* Au2CdGeSSeTe2 in Cm: DFT-r2SCAN (remark: doubtful: the gap is so narrow that the bands may be inverted) hole mass (harmonic mean over directions) 0.364 m_e
* Br6HgPdTl2 in C2/m: DFT-r2SCAN (remark: doubtful: two programs disagree under PBEsol) hole mass (harmonic mean over directions) 1.316 m_e
* AuI4Rb3 in Cmmm: DFT-PBEsol hole mass (harmonic mean over directions) 1.171 m_e, shear modulus (Hill average) 3.06 GPa, Young's modulus (Hill average) 7.97 GPa, Poisson's ratio (Hill average) 0.302, longitudinal speed of sound in a polycrystal 1.598 km/s
* AlPO3Se in P1: r2SCAN+rVV10 (remark: doubtful) hole mass (harmonic mean over directions) 2.513 m_e
* ordered Sr0.25Ca0.75S in P4/mmm: DFT (LDA) hole mass (harmonic mean over directions) 0.463 m_e, shear modulus (Hill average) 42.17 GPa, Young's modulus (Hill average) 104.0 GPa, elastic constant C11 117.7 GPa, elastic constant C12 54.24 GPa
* CdCs2SSe in Ima2: DFT-r2SCAN hole mass (harmonic mean over directions) 1.810 m_e, highest zone-centre vibration of the computed cell 247.3 cm⁻¹, energy of mixing from Cs2CdS2 and Cs2CdSe2 in the Ibam structure 3.220 meV/atom
* LaO3Sb in R3m: DFT-PBEsol hole mass (harmonic mean over directions) 1.306 m_e, shear modulus (Hill average) 14.07 GPa, Young's modulus (Hill average) 38.65 GPa, highest zone-centre vibration of the computed cell 687.1 cm⁻¹, Poisson's ratio (Hill average) 0.373, longitudinal speed of sound in a polycrystal 3.724 km/s
* Cd2MgSTe2 in P3m1: PBEsol+D3(BJ) hole mass (harmonic mean over directions) 0.234 m_e